Sr3In2O6 (strontium indium oxide) in I4/mmm / TM / median energy of optical transitions 7.037 eV
Sr2AlNbO6 (strontium aluminum niobate) in P4/mmm, uniaxial [001] strain of -2% / SevenNet-l3i5+D3(BJ) (machine-learned potential) / average volume per atom 12.1 Å3/atom
Ga6N2P3Sb in Pm / r2SCAN / reflectance R at λ = 589 nm 28.97 % / refractive index n (λ = 589 nm) 3.227 / absorption index k at 589 nm 0.552 / refractive index n (λ = 193 nm) 1.869 / absorption index k at 193 nm 2.514
Y2MnZn4Ga3 in P-4m2 / r2SCAN / ρ 6.471 g/cm^3 / mean nearest-neighbor separation 2.595 Å / unit-cell parameter a 4.087 Å / c lattice constant 10.80 Å / mean Mn-site bond distance (CN = 4) 2.550 Å
Zr-Sn compound ZrSn in Cmcm / HISS / average volume per atom 22.6 Å3/atom
Hf4ZrS9Se in P3m1 / SevenNet-l3i5+D3(BJ) (machine-learned potential) / average volume per atom 22.0 Å3/atom
Ti-Pt-Al compound TiPt2Al in Fm-3m / PBEsol+DMFT / long-time d-shell moment in the paramagnet (maximum over sites) 0.170 μ_B / maximum instantaneous local moment of a d shell 1.542 μ_B / m*/m_band 1.114
6H-silicon carbide in P6_3mc, sheared by +0.75% between the [1-100] and [11-20] axes / r2SCAN / strong-absorption onset (α = 10 μm⁻¹) 5.058 eV / reflectance R at λ = 589 nm 20.44 % / refractive index n (λ = 589 nm) 2.650 / absorption index k at 589 nm 0.000 / refractive index n (λ = 193 nm) 3.968 / absorption index k at 193 nm 1.240 [measured: unstrained SiC (6H, P63mc): refractive index 2.6 (visible range)]
CaAgBi in P4/nmm / r2SCAN / density of states N(E) averaged over approximately EF ± 0.2 eV 0.058 states/eV per atom
W-Ru-Ni-Al compound WRu4NiAl2 in R-3m, +2.4% equibiaxial strain in (10-10) / r2SCAN / calculated bandgap 0.00 eV
CdHg2S2Se in R3m / Stillinger-Weber (force field) / G_Hill 26.63 GPa / E_Hill 69.90 GPa / single-crystal elastic constant C11 101.0 GPa / single-crystal elastic constant C12 45.86 GPa / single-crystal elastic constant C13 40.76 GPa / single-crystal elastic constant C33 102.7 GPa
YAl2CNO in R-3m / HSE06 / calculated bandgap 0.99 eV
SrMnTeO6 in P312 / SCAN+rVV10 / formation enthalpy -2.17 eV atom⁻¹
MgZn4SSe4 in I-4m2 / GAM / directional harmonic mean hole mass ⟨1/mh*⟩⁻¹ 0.352 m_e
TiAlO3 (titanium aluminum oxide) in Pnma, +4.5% equibiaxial strain in (001) / BEEF-vdW / density of states N(E) averaged over approximately EF ± 0.4 eV 0.348 states/eV per atom / spin polarisation near the Fermi level 99.36 % / maximum local spin moment 0.928 μ_B / total energy per atom referenced to zero strain 39.11 meV atom⁻¹ / mean biaxial stress (tension positive) 13.46 GPa
Pb3SiO in Pm-3m / SCAN+rVV10 / formation enthalpy 0.00 eV atom⁻¹
Al5NPAs3 in R3m, at a pressure of 3 GPa / HSE12s / calculated direct gap Eg,dir 0.649 eV
Ti6N6TeS2 in P-31m / PET-MAD-S 1.6 (machine-learned potential) / K0 167 GPa
AsSb2Se4 in R-3m, on the lattice of AsSb2Te4 / r2SCAN+SOC (remark: doubtful: a control may not isolate what it is meant to, or may not be quite as described) / density of states N(E) averaged over approximately EF ± 0.2 eV 0.328 states/eV per atom
Ge5Si2 in R3m, at a pressure of 1.5 GPa / r2SCAN / average volume per atom 21.6 Å3/atom
Ta2Pt2GeSi in Pmc2_1 / r2SCAN+rVV10 / density of states N(E) averaged over approximately EF ± 0.4 eV 0.480 states/eV per atom
SrCa2In4O9 (strontium calcium indium oxide) in R32 / HSE06 (remark: doubtful: it includes the strain energy of another functional's geometry) / formation enthalpy -2.09 eV atom⁻¹
Ir-Ni compound Ir5Ni in Amm2, at a pressure of 4 GPa / r2SCAN / average volume per atom 13.7 Å3/atom
LiMn3O6 (lithium manganese oxide) in C2/m / TASK / maximum local spin moment 3.865 μ_B